Computed values

r2SCAN+rVV10 predicts that the reaction 1/2 S2(g) → S(surface) on initially bare Ru(0001), after adsorbing 4.0 S per nm² (0.76 nm² cell) (remark: this method missed its lab check) has an integral reaction energy at this coverage, averaged from zero coverage of -3.67 eV and a mean differential reaction energy over the coverage step from 1.3 per nm² to this coverage of -3.65 eV.
r²SCAN predicts that an O atom (bonded to 1 In and 2 Ga; 3.63 Å from the defect) at interstitial H (charge -1; as H on metal; nearest metals Zn at 1.6 Å, Zn at 1.8 Å, Ga at 2.8 Å, Ga at 3.0 Å and In at 3.1 Å) in amorphous InGaZnO4 (cooled at 3 K/ps) (remark: not checked against measurements; a learned potential made the glass; usually not the lowest form at this charge; without the cell's charged background, about 0.2 eV higher per unit of positive charge; with the core hole its sign may differ) has an initial-state ΔBE(O 1s) vs. the O mean in the defect-free film of 0.12 eV and a defect-induced initial-state shift in the O 1s binding energy of the same atom of -0.14 eV.
transition-state theory on r2SCAN-D4//PBE0-D3(BJ) gives the gas-phase reaction Sn(OtBu)4 + H2S → Sn(OtBu)3(SH) + tBuOH (remark: not checked against measurements; the barrier from the reactants' complex may be much higher) a base-10 logarithm of the per-molecule reaction rate in s⁻¹ at 200 °C and p(co-reactant) = 100 Pa of 0.3, a base-10 logarithm of the per-molecule reaction rate in s⁻¹ at 300 °C and p(co-reactant) = 100 Pa of 0.7 and a base-10 logarithm of the per-molecule reaction rate in s⁻¹ at 400 °C and p(co-reactant) = 100 Pa of 0.9.
RPBE//rev-vdW-DF2 predicts that *CH3CH(CH3)NCCHNC(CH)CH3 → *CH3CH(CH3)NCCHNC(C)CH3 + *H on the Al/Co-terminated CoAl(110) facet (remark: the program warned about an electronic state) has an ETS − EIS, with the adsorbed reactant as initial state of 0.85 eV.